According to DFT-PBEsol, BaMg2InGa (space group I4mm) has a lowest optical phonon at the zone centre (negative if imaginary) of 78.53 cm⁻¹, a resistivity from phonons at 300 K (in the basal plane) of 22.72 μΩ cm, a resistivity from phonons at 300 K (along c) of 14.19 μΩ cm, an electron-phonon coupling constant λ of 0.331 and an electrons' mean free path at 300 K of 9.613 nm. At the DFT-PBEsol level, BaGe2O3 (space group Imma) shows a lowest optical phonon at the zone centre (negative if imaginary) of 44.08 cm⁻¹, a mean electronic relative permittivity of 5.170 and a long-wavelength refractive index (mean over directions) of 2.274. According to DFT (r2SCAN), CuCNS (space group P63mc) has a lowest optical phonon at the zone centre (negative if imaginary) of 26.52 cm⁻¹, a mean electronic relative permittivity of 4.587, a long-wavelength refractive index (mean over directions) of 2.142 and a birefringence (extraordinary less ordinary index) of 0.562. At the DFT (r2SCAN) level, SrCaNBr (space group R-3m) shows a lowest optical phonon at the zone centre (negative if imaginary) of 52.28 cm⁻¹, a mean electronic relative permittivity of 4.574, a long-wavelength refractive index (mean over directions) of 2.139 and a birefringence (extraordinary less ordinary index) of -0.045.